First-principles data

RhCp(CO)2 adsorbed on Rh(111) precovered with 7.6 CO per nm², cell cross-section 1.57 nm^2 by rev-vdW-DF2 (remark: this method missed its lab check on clean surfaces; it may split as it lands) → ΔΔE_ads vs. clean surface (positive = weaker binding) 0.37 eV